DFT results

r²SCAN run on orthorhombic LiKO (Cmce), (010) slab, 9.5 Å slab finished: surface formation energy = 0.98 J/m^2
HSE run on rhombohedral Al4Ir3 (R-3m), (0001) slab, 6.7 Å slab (remark: doubtful: it includes the strain energy of another functional's geometry) finished: surface formation energy = 1.72 J/m^2
r2SCAN+SOC run on tetragonal IrV8 (I4/mmm), (100) slab, 8.9 Å slab (remark: doubtful: it includes the strain energy of another functional's geometry) finished: surface formation energy = 3.16 J/m^2
r²SCAN run on Au5Ag4Zn (P4/mmm), (110) surface, 8.1 Å film finished: surface formation energy = 1.04 J/m^2
BLYP run on tetragonal AlMg2NaS4 (I-42m), (100) slab, 9.0 Å slab (remark: doubtful: it includes the strain energy of another functional's geometry) finished: surface formation energy = 0.66 J/m^2
r2SCAN+SOC run on tetragonal Rh2CaGe2 (P4/nmm), (100) slab, 4.2 Å slab (remark: doubtful: it includes the strain energy of another functional's geometry) finished: surface formation energy = 1.23 J/m^2
vdW-DF3-opt2 run on tetragonal TiSrN2 (P4/nmm), (100) slab, 5.8 Å slab (remark: doubtful: it includes the strain energy of another functional's geometry) finished: surface formation energy = 1.50 J/m^2
PET-OMat-S (machine-learned potential) run on In3GaP3Sb (Amm2), (010) surface, 20.9 Å film finished: surface formation energy = 0.60 J/m^2
SevenNet-l3i5 (machine-learned potential) run on tetragonal Cu9Ag (P4/m), (101) slab, 12.2 Å slab finished: surface formation energy = 1.50 J/m^2
DFT-LDA run on trigonal Al2Ga3Y (P-3m1), (10-10) slab, 7.8 Å slab (remark: doubtful: it includes the strain energy of another functional's geometry) finished: surface formation energy = 1.15 J/m^2
r²SCAN run on TiNb (P4/nmm), (001) surface, 12.9 Å film finished: surface formation energy = 1.64 J/m^2
HISS+SOC run on ZrNiCuSi2 (I-4m2), (100) surface, 5.6 Å film (remark: doubtful: it includes the strain energy of another functional's geometry) finished: surface formation energy = 2.44 J/m^2